DFT results

With BEEF-vdW, we obtain for a neutral In interstitial in InGa3Al2P6 (space group C2) (36-atom cell, from the pure elements) (remark: doubtful: it includes the strain energy of another functional's geometry) a formation energy of 4.54 eV.

Calculations on K6H4ClF (space group #12) with SevenNet-0 (machine-learned potential) yield a bulk modulus of 17 GPa.

With HSE06 hybrid DFT, we obtain for trigonal barium disilicide a near-Fermi-level density of states (DOS, window half-width ≈ 0.4 eV) of 0.207 states/eV per atom.

With r2SCAN meta-GGA, we obtain for Pd2Pt2Ni4SiGe3 (space group Pm) an enthalpy of formation of -0.49 eV per atom.

With optB86b-vdW, we obtain for a (11-20) film of Mg2PbS3 (about 8 Å thick (on the ordered crystal's own axes), with Sn for the outermost Pb) a valence band maximum below the vacuum level of 5.17 eV.

Calculations on a hafnium atom occupying a zirconium lattice site (Hf_Zr) (site 1 of 2) in Zr3TiN4 (space group #139) (x_Hf = 16.7%) with r2SCAN meta-GGA yield a near-Fermi-level density of states (DOS, window half-width ≈ 0.4 eV) of 0.375 states/eV per atom.

Calculations on an indium atom occupying a zinc lattice site (In_Zn) (site 1 of 3) in Hg2Zn3Se3Te2 (space group #8) (1/9 substitution) with r2SCAN meta-GGA yield a lattice constant a of 14.34 Å, a cell parameter along the b axis of 4.285 Å, a c-axis lattice parameter of 10.53 Å, a ⟨d_NN⟩ (dopant site, 4-fold coordination) of 2.764 Å and a relative change in volume per atom of 2.716 %.

Calculations on Ni2ZnSn3Pb (space group Cm) with HSE06 hybrid DFT yield an atomic volume of 20.1 Å³ per atom.

With r2SCAN meta-GGA, we obtain for a neutral Se vacancy (site 1 of 3) in Pb5SnSe3Te3 (space group Cm) (36-atom cell) a mean radial displacement of the defect's first coordination shell (positive outward) of -0.077 Å and a maximum host-atom displacement of 0.494 Å.

With r2SCAN meta-GGA, we obtain for a neutral scandium-on-silver antisite (Sc_Ag) in Sc4Pt2PdAg (space group #166) (calculated in a cell of 32 atoms) a near-Fermi-level density of states (DOS, window half-width ≈ 0.4 eV) of 0.772 states/eV per atom.

Calculations on Ta7Mo (space group R-3m) with PET-OMat-S (machine-learned potential) (remark: without LO-TO splitting) yield a top zone-centre optical mode of 182 cm^-1.

Calculations on Zr2AuZn (space group #123) with PET-MAD-S 1.6 (machine-learned potential) yield a Voigt–Reuss–Hill shear modulus of 26.88 GPa, a VRH-averaged elastic modulus E of 74.42 GPa, an elastic constant C11 of 119.6 GPa, an elastic constant C12 of 98.23 GPa, an elastic constant C13 of 101.0 GPa and an elastic constant C33 of 129.5 GPa.